DFT results

1. Ag8Ni in I4/mmm, on the lattice of Pt8Ni: DFT (PBEsol) density of states within about 0.2 eV of the Fermi energy 0.308 states/eV per atom
2. Al3AgNi2 in P3m1: HSE03 density of states within about 0.2 eV of the Fermi energy 0.283 states/eV per atom
3. Ti3Ni4 in I4/mmm: BEEF-vdW density of states within about 0.2 eV of the Fermi energy 1.127 states/eV per atom
4. Si2Te5 in C2/m: WC (remark: doubtful: it relaxed to a cell whose proportions differ from the given one's by over 8%) density of states within about 0.2 eV of the Fermi energy 0.285 states/eV per atom
5. VZrS2Se2 in C2/m: DFT-LDA density of states within about 0.2 eV of the Fermi energy 0.610 states/eV per atom, spin polarization near E_F 82.58 %, max. atomic spin moment m_s 1.126 Bohr magnetons
6. GaZn3Li4Ca2 in P-4m2: TASK (remark: doubtful) density of states within about 0.2 eV of the Fermi energy 0.428 states/eV per atom
7. SmAgS2 in R-3m: PBEsol+SOC density of states within about 0.2 eV of the Fermi energy 2.080 states/eV per atom, max. atomic spin moment m_s 5.163 Bohr magnetons, largest magnitude of the atomic orbital moment μ_L 1.906 Bohr magnetons
8. CrCd3 in Pm-3m: HSE06 hybrid DFT (remark: not the ground state) density of states within about 0.2 eV of the Fermi energy 0.315 states/eV per atom, spin polarization near E_F -13.25 %, max. atomic spin moment m_s 4.056 Bohr magnetons